Computed values

According to r2SCAN, an interstitial nickel atom (Niᵢ) in wurtzite aluminum nitride in P6₃mc (charge +2, 2 unpaired electrons) has a smallest eigenvalue of the on-site force-constant matrix of Ni of 13.2 eV/Å², an on-site force constant of Ni along the intermediate principal axis of 20.8 eV/Å² and an on-site force constant of Ni along the stiffest direction of 20.8 eV/Å².